Calculated properties

r²SCAN+D3(BJ) gives C4Cl3CoO4Ge (R3) (in the C4Cl3CoO4Si lattice) a bulk elastic modulus of 10 GPa.